Relaxed structures from a DFT study of octafluorocyclobutane adsorbed on fluorinated monoclinic ZrO2(-111), with 18.0 F per nm²

They can include metastable forms and reference structures, such as a clean host or a free molecule. Learned potentials proposed many of the starting structures, and made any amorphous part.

A slab (C4F56O48Zr36), relaxed in r2SCAN+rVV10 with the first 48 atoms held:
144
Lattice="11.9703 0 0 -4.9808 11.1149 0 0 0 32" pbc="T T F"
F 9.416 1.998 5.005
F 3.769 5.708 5.004
F -1.879 9.416 5
F 6.556 1.361 5.582
F 0.907 5.067 5.582
F 7.224 8.771 5.582
F 2.499 2.95 5.812
F 8.819 6.657 5.812
F 3.168 10.36 5.813
F -0.054 2.424 5.918
F 6.268 6.127 5.92
F 0.618 9.832 5.919
F 1.662 0.015 6.116
F 7.983 3.722 6.116
F 2.332 7.427 6.116
F 10.669 0.321 6.457
F 5.018 4.027 6.457
F -0.633 7.733 6.457
Zr 9.733 2.516 6.792
Zr 4.082 6.221 6.792
Zr -1.568 9.925 6.79
O 4.276 0.652 6.855
O -1.375 4.358 6.854
O 4.945 8.062 6.856
Zr 6.382 0.217 7.083
Zr 0.731 3.923 7.081
Zr 7.05 7.628 7.082
Zr 3.832 2.529 7.253
Zr -1.818 6.235 7.253
Zr 4.502 9.94 7.253
F 8.421 0.907 7.529
F 2.77 4.612 7.528
F -2.88 8.319 7.529
Zr 0.495 0.382 7.725
Zr 6.815 4.087 7.724
Zr 1.165 7.793 7.724
F 1.828 2.098 7.913
F 8.149 5.802 7.914
F 2.499 9.507 7.915
O 5.924 2.207 7.965
O 0.273 5.912 7.965
O 6.593 9.617 7.966
O -0.662 2.122 8.224
O 5.658 5.827 8.225
O 0.008 9.533 8.225
O 8.57 3.279 8.473
O 2.92 6.984 8.473
O -2.73 10.69 8.473
O 3.852 2.964 9.198
O -1.799 6.672 9.197
O 4.522 10.373 9.204
O 6.66 0.244 9.521
O 1.004 3.945 9.51
O 7.324 7.653 9.514
O 0.223 0.289 9.841
O 6.545 3.991 9.84
O 0.894 7.7 9.839
Zr 5.555 2.021 10.128
Zr -0.093 5.725 10.124
Zr 6.227 9.43 10.132
O 4.252 0.463 10.308
Zr -0.284 2.363 10.337
O -1.401 4.167 10.304
Zr 6.035 6.067 10.336
O 4.922 7.872 10.318
Zr 0.387 9.773 10.338
Zr 8.608 3.543 10.54
Zr 2.955 7.243 10.543
Zr -2.693 10.952 10.545
O 9.72 1.736 10.566
O 4.069 5.441 10.559
O -1.577 9.148 10.567
Zr 2.768 3.884 10.748
Zr -2.879 7.588 10.748
Zr 8.424 0.174 10.759
O 1.779 1.91 11.033
O 8.097 5.614 11.032
O 2.453 9.314 11.036
O 7.322 1.957 11.38
O 1.666 5.662 11.363
O -3.977 9.369 11.368
O 4.475 2.94 11.679
O -1.174 6.635 11.68
O 5.147 10.344 11.701
O -0.251 2.635 12.403
O 6.059 6.312 12.406
O 0.425 10.039 12.403
O 2.666 0.089 12.659
O 8.983 3.79 12.653
O 3.325 7.47 12.657
F 0.18 0.116 12.945
O 2.4 3.701 12.902
O -3.249 7.393 12.897
O 3.072 11.096 12.913
F 6.498 3.805 12.968
F 0.844 7.511 12.966
Zr 1.511 1.825 13.142
Zr 7.828 5.525 13.145
Zr 2.18 9.223 13.144
F 5.542 1.291 13.348
F 6.238 8.669 13.342
F -0.097 4.985 13.362
Zr 4.489 3.37 13.629
Zr -1.159 7.066 13.625
Zr 5.182 10.774 13.646
Zr 7.599 1.982 13.757
Zr 1.947 5.687 13.798
Zr -3.692 9.383 13.794
O 9.7 1.543 13.985
O 4.049 5.25 14.03
O -1.582 8.951 13.989
Zr -1.415 3.386 14.1
Zr 4.908 7.09 14.1
Zr -0.737 10.8 14.105
F 3.293 1.882 14.432
F -2.351 5.572 14.43
F 3.993 9.251 14.387
F 0.335 2.165 14.755
F 6.665 5.895 14.76
F 1.015 9.586 14.756
F 8.39 3.449 14.961
F 2.74 7.175 14.976
F 6.613 10.31 15.019
F -2.862 10.854 14.98
F 5.817 2.964 15.069
F 0.186 6.651 15.066
F 7.361 0.844 15.262
F 1.773 4.529 15.291
F 8.151 8.206 15.281
F 4.582 0.205 15.888
F -1.099 3.879 15.894
F 5.239 7.633 15.884
F 4.59 11.04 16.388
F 2.916 9.748 16.994
C 3.74 10.71 17.394
F 8.523 1.99 17.665
F 6.683 0.836 17.976
C 8.006 0.822 18.067
C 4.475 10.393 18.745
F 5.769 10.726 18.71
F 4.325 9.148 19.188
C 8.573 0.364 19.464
F 9.247 1.292 20.139
F 2.648 10.934 20.239

A slab (C4F56O48Zr36), relaxed in r2SCAN+rVV10 with the first 48 atoms held:
144
Lattice="11.9703 0 0 -4.9808 11.1149 0 0 0 32" pbc="T T F"
F 9.416 1.998 5.005
F 3.769 5.708 5.004
F -1.879 9.416 5
F 6.556 1.361 5.582
F 0.907 5.067 5.582
F 7.224 8.771 5.582
F 2.499 2.95 5.812
F 8.819 6.657 5.812
F 3.168 10.36 5.813
F -0.054 2.424 5.918
F 6.268 6.127 5.92
F 0.618 9.832 5.919
F 1.662 0.015 6.116
F 7.983 3.722 6.116
F 2.332 7.427 6.116
F 10.669 0.321 6.457
F 5.018 4.027 6.457
F -0.633 7.733 6.457
Zr 9.733 2.516 6.792
Zr 4.082 6.221 6.792
Zr -1.568 9.925 6.79
O 4.276 0.652 6.855
O -1.375 4.358 6.854
O 4.945 8.062 6.856
Zr 6.382 0.217 7.083
Zr 0.731 3.923 7.081
Zr 7.05 7.628 7.082
Zr 3.832 2.529 7.253
Zr -1.818 6.235 7.253
Zr 4.502 9.94 7.253
F 8.421 0.907 7.529
F 2.77 4.612 7.528
F -2.88 8.319 7.529
Zr 0.495 0.382 7.725
Zr 6.815 4.087 7.724
Zr 1.165 7.793 7.724
F 1.828 2.098 7.913
F 8.149 5.802 7.914
F 2.499 9.507 7.915
O 5.924 2.207 7.965
O 0.273 5.912 7.965
O 6.593 9.617 7.966
O -0.662 2.122 8.224
O 5.658 5.827 8.225
O 0.008 9.533 8.225
O 8.57 3.279 8.473
O 2.92 6.984 8.473
O -2.73 10.69 8.473
O 3.851 2.964 9.198
O -1.799 6.672 9.197
O 4.522 10.373 9.204
O 6.66 0.243 9.52
O 1.003 3.945 9.51
O 7.324 7.653 9.514
O 0.223 0.289 9.841
O 6.544 3.991 9.84
O 0.893 7.7 9.839
Zr 5.555 2.021 10.128
Zr -0.093 5.724 10.124
Zr 6.227 9.43 10.132
O 4.251 0.462 10.309
Zr -0.285 2.363 10.337
O -1.401 4.167 10.304
Zr 6.035 6.067 10.337
O 4.922 7.872 10.319
Zr 0.387 9.773 10.338
Zr 8.608 3.543 10.541
Zr 2.955 7.243 10.543
Zr -2.694 10.951 10.545
O 9.719 1.736 10.566
O 4.069 5.441 10.559
O -1.578 9.147 10.567
Zr 2.768 3.884 10.748
Zr -2.879 7.588 10.749
Zr 8.423 0.174 10.759
O 1.778 1.91 11.033
O 8.096 5.613 11.033
O 2.453 9.313 11.036
O 7.321 1.957 11.38
O 1.665 5.662 11.363
O -3.978 9.369 11.368
O 4.475 2.94 11.679
O -1.175 6.634 11.68
O 5.147 10.345 11.701
O -0.252 2.634 12.403
O 6.058 6.313 12.406
O 0.423 10.038 12.403
O 2.665 0.089 12.659
O 8.983 3.79 12.654
O 3.324 7.47 12.657
F 0.179 0.115 12.947
O 2.399 3.7 12.902
O -3.25 7.393 12.897
O 3.071 11.096 12.912
F 6.497 3.805 12.968
F 0.843 7.51 12.966
Zr 1.511 1.825 13.143
Zr 7.827 5.525 13.145
Zr 2.179 9.222 13.144
F 5.54 1.29 13.347
F 6.236 8.67 13.344
F -0.098 4.985 13.362
Zr 4.488 3.37 13.629
Zr -1.159 7.066 13.625
Zr 5.179 10.774 13.646
Zr 7.596 1.982 13.759
Zr 1.946 5.686 13.798
Zr -3.694 9.383 13.795
O 9.698 1.542 13.989
O 4.048 5.25 14.03
O -1.584 8.951 13.991
Zr -1.417 3.386 14.1
Zr 4.907 7.09 14.101
Zr -0.739 10.799 14.104
F 3.292 1.881 14.432
F -2.352 5.573 14.43
F 3.991 9.251 14.388
F 0.334 2.165 14.755
F 6.664 5.895 14.761
F 1.012 9.584 14.755
F 8.388 3.45 14.961
F 2.739 7.175 14.976
F 6.606 10.313 15.022
F -2.865 10.854 14.98
F 5.818 2.961 15.068
F 0.185 6.65 15.066
F 7.359 0.841 15.262
F 1.772 4.528 15.291
F 8.146 8.207 15.283
F 4.58 0.204 15.887
F -1.101 3.88 15.893
F 5.235 7.63 15.886
F 4.574 11.012 16.422
F 2.859 9.751 16.975
C 3.692 10.692 17.403
F 8.486 1.981 17.652
F 6.645 0.833 17.975
C 7.969 0.818 18.066
C 4.387 10.351 18.77
F 5.699 10.604 18.76
F 4.154 9.119 19.215
C 8.53 0.37 19.468
F 9.25 1.29 20.108
F 2.596 11 20.271

A slab (C4F56O48Zr36), relaxed in r2SCAN+rVV10 with the first 48 atoms held:
144
Lattice="11.9703 0 0 -4.9808 11.1149 0 0 0 32" pbc="T T F"
F 9.416 1.998 5.005
F 3.769 5.708 5.004
F -1.879 9.416 5
F 6.556 1.361 5.582
F 0.907 5.067 5.582
F 7.224 8.771 5.582
F 2.499 2.95 5.812
F 8.819 6.657 5.812
F 3.168 10.36 5.813
F -0.054 2.424 5.918
F 6.268 6.127 5.92
F 0.618 9.832 5.919
F 1.662 0.015 6.116
F 7.983 3.722 6.116
F 2.332 7.427 6.116
F 10.669 0.321 6.457
F 5.018 4.027 6.457
F -0.633 7.733 6.457
Zr 9.733 2.516 6.792
Zr 4.082 6.221 6.792
Zr -1.568 9.925 6.79
O 4.276 0.652 6.855
O -1.375 4.358 6.854
O 4.945 8.062 6.856
Zr 6.382 0.217 7.083
Zr 0.731 3.923 7.081
Zr 7.05 7.628 7.082
Zr 3.832 2.529 7.253
Zr -1.818 6.235 7.253
Zr 4.502 9.94 7.253
F 8.421 0.907 7.529
F 2.77 4.612 7.528
F -2.88 8.319 7.529
Zr 0.495 0.382 7.725
Zr 6.815 4.087 7.724
Zr 1.165 7.793 7.724
F 1.828 2.098 7.913
F 8.149 5.802 7.914
F 2.499 9.507 7.915
O 5.924 2.207 7.965
O 0.273 5.912 7.965
O 6.593 9.617 7.966
O -0.662 2.122 8.224
O 5.658 5.827 8.225
O 0.008 9.533 8.225
O 8.57 3.279 8.473
O 2.92 6.984 8.473
O -2.73 10.69 8.473
O 3.851 2.963 9.198
O -1.799 6.672 9.197
O 4.521 10.373 9.204
O 6.66 0.243 9.52
O 1.003 3.945 9.509
O 7.324 7.652 9.514
O 0.223 0.288 9.841
O 6.544 3.991 9.84
O 0.893 7.7 9.839
Zr 5.555 2.02 10.128
Zr -0.093 5.724 10.124
Zr 6.227 9.43 10.131
O 4.251 0.462 10.308
Zr -0.285 2.362 10.337
O -1.401 4.166 10.305
Zr 6.035 6.066 10.337
O 4.922 7.872 10.319
Zr 0.387 9.773 10.338
Zr 8.608 3.541 10.542
Zr 2.955 7.242 10.543
Zr -2.693 10.951 10.545
O 9.72 1.735 10.566
O 4.069 5.44 10.558
O -1.577 9.147 10.567
Zr 2.768 3.884 10.747
Zr -2.879 7.587 10.749
Zr 8.423 0.174 10.76
O 1.778 1.91 11.032
O 8.097 5.612 11.033
O 2.454 9.313 11.037
O 7.321 1.956 11.38
O 1.665 5.661 11.362
O -3.977 9.368 11.367
O 4.475 2.94 11.68
O -1.174 6.633 11.68
O 5.148 10.345 11.7
O -0.253 2.631 12.404
O 6.058 6.31 12.406
O 0.425 10.04 12.402
O 2.666 0.089 12.659
O 8.985 3.788 12.655
O 3.324 7.467 12.656
F 0.181 0.114 12.944
O 2.4 3.7 12.901
O -3.249 7.391 12.897
O 3.073 11.096 12.915
F 6.499 3.802 12.97
F 0.843 7.509 12.964
Zr 1.512 1.824 13.142
Zr 7.828 5.523 13.146
Zr 2.18 9.22 13.143
F 5.541 1.29 13.348
F 6.239 8.667 13.342
F -0.097 4.983 13.361
Zr 4.489 3.369 13.629
Zr -1.159 7.064 13.625
Zr 5.184 10.773 13.644
Zr 7.596 1.977 13.769
Zr 1.946 5.686 13.798
Zr -3.691 9.381 13.794
O 9.699 1.538 13.999
O 4.049 5.248 14.032
O -1.582 8.949 13.987
Zr -1.416 3.383 14.1
Zr 4.908 7.089 14.099
Zr -0.737 10.797 14.105
F 3.293 1.881 14.432
F -2.352 5.571 14.431
F 3.997 9.246 14.379
F 0.336 2.164 14.755
F 6.665 5.895 14.761
F 1.008 9.578 14.752
F 8.389 3.449 14.964
F 2.74 7.176 14.975
F 6.614 10.312 15.017
F -2.859 10.85 14.982
F 5.819 2.959 15.069
F 0.187 6.648 15.065
F 7.356 0.835 15.27
F 1.774 4.528 15.291
F 8.151 8.204 15.282
F 4.588 0.207 15.886
F -1.096 3.882 15.892
F 5.234 7.634 15.886
F 4.595 10.965 16.424
F 2.842 9.714 16.88
C 3.7 10.594 17.378
F 8.424 1.897 17.632
C 8.045 0.713 18.117
F 6.719 0.644 18.213
F 5.734 10.109 18.642
C 4.404 10.145 18.708
F 3.929 8.992 19.182
C 8.8 0.298 19.438
F 9.738 1.173 19.808
F 7.997 0.018 20.465

A slab (C4F56O48Zr36), relaxed in r2SCAN+rVV10 with the first 48 atoms held:
144
Lattice="11.9703 0 0 -4.9808 11.1149 0 0 0 32" pbc="T T F"
F 9.416 1.998 5.005
F 3.769 5.708 5.004
F -1.879 9.416 5
F 6.556 1.361 5.582
F 0.907 5.067 5.582
F 7.224 8.771 5.582
F 2.499 2.95 5.812
F 8.819 6.657 5.812
F 3.168 10.36 5.813
F -0.054 2.424 5.918
F 6.268 6.127 5.92
F 0.618 9.832 5.919
F 1.662 0.015 6.116
F 7.983 3.722 6.116
F 2.332 7.427 6.116
F 10.669 0.321 6.457
F 5.018 4.027 6.457
F -0.633 7.733 6.457
Zr 9.733 2.516 6.792
Zr 4.082 6.221 6.792
Zr -1.568 9.925 6.79
O 4.276 0.652 6.855
O -1.375 4.358 6.854
O 4.945 8.062 6.856
Zr 6.382 0.217 7.083
Zr 0.731 3.923 7.081
Zr 7.05 7.628 7.082
Zr 3.832 2.529 7.253
Zr -1.818 6.235 7.253
Zr 4.502 9.94 7.253
F 8.421 0.907 7.529
F 2.77 4.612 7.528
F -2.88 8.319 7.529
Zr 0.495 0.382 7.725
Zr 6.815 4.087 7.724
Zr 1.165 7.793 7.724
F 1.828 2.098 7.913
F 8.149 5.802 7.914
F 2.499 9.507 7.915
O 5.924 2.207 7.965
O 0.273 5.912 7.965
O 6.593 9.617 7.966
O -0.662 2.122 8.224
O 5.658 5.827 8.225
O 0.008 9.533 8.225
O 8.57 3.279 8.473
O 2.92 6.984 8.473
O -2.73 10.69 8.473
O 3.851 2.963 9.198
O -1.799 6.672 9.197
O 4.521 10.373 9.203
O 6.66 0.243 9.519
O 1.004 3.946 9.511
O 7.324 7.653 9.513
O 0.223 0.289 9.84
O 6.544 3.991 9.84
O 0.893 7.699 9.839
Zr 5.556 2.02 10.128
Zr -0.093 5.725 10.125
Zr 6.227 9.43 10.13
O 4.252 0.462 10.31
Zr -0.285 2.363 10.337
O -1.401 4.167 10.305
Zr 6.035 6.067 10.336
O 4.922 7.872 10.317
Zr 0.387 9.772 10.339
Zr 8.608 3.542 10.542
Zr 2.955 7.244 10.544
Zr -2.693 10.951 10.544
O 9.72 1.736 10.566
O 4.068 5.441 10.559
O -1.578 9.147 10.566
Zr 2.768 3.884 10.749
Zr -2.879 7.588 10.748
Zr 8.422 0.174 10.758
O 1.779 1.91 11.033
O 8.096 5.614 11.03
O 2.452 9.314 11.038
O 7.322 1.957 11.379
O 1.666 5.663 11.366
O -3.978 9.368 11.367
O 4.477 2.939 11.681
O -1.174 6.636 11.681
O 5.146 10.343 11.697
O -0.249 2.636 12.402
O 6.056 6.308 12.405
O 0.421 10.032 12.404
O 2.667 0.089 12.656
O 8.983 3.796 12.655
O 3.328 7.477 12.658
F 0.179 0.113 12.947
O 2.401 3.699 12.902
O -3.251 7.393 12.896
O 3.068 11.094 12.912
F 6.501 3.8 12.973
F 0.844 7.508 12.97
Zr 1.511 1.823 13.143
Zr 7.827 5.526 13.142
Zr 2.18 9.221 13.15
F 5.545 1.283 13.35
F 6.232 8.665 13.338
F -0.099 4.986 13.362
Zr 4.491 3.369 13.629
Zr -1.161 7.066 13.627
Zr 5.178 10.774 13.638
Zr 7.596 1.973 13.771
Zr 1.946 5.684 13.798
Zr -3.7 9.38 13.796
O 9.7 1.544 13.965
O 4.047 5.248 14.031
O -1.59 8.95 13.996
Zr -1.417 3.386 14.096
Zr 4.907 7.089 14.102
Zr -0.743 10.797 14.1
F 3.294 1.882 14.431
F -2.354 5.572 14.433
F 3.991 9.264 14.405
F 0.332 2.16 14.754
F 6.665 5.888 14.759
F 1.007 9.587 14.757
F 8.399 3.434 14.972
F 2.736 7.176 14.973
F 6.595 10.303 15.019
F -2.878 10.86 14.973
F 5.824 2.949 15.068
F 0.18 6.65 15.069
F 7.386 0.825 15.276
F 1.767 4.527 15.291
F 8.139 8.203 15.282
F 4.566 0.205 15.884
F -1.099 3.872 15.893
F 5.234 7.614 15.888
F 9.7 0.164 16.467
F 2.858 9.424 16.948
C 9.017 0.307 17.625
F 8.692 1.585 17.797
C 2.833 10.433 17.831
F 1.63 10.985 17.879
F 5.75 9.965 18.496
C 4.762 10.786 18.865
C 3.443 10.01 19.219
F 3.576 8.702 19.417
F 10.172 0.535 19.781
F 2.789 10.573 20.242
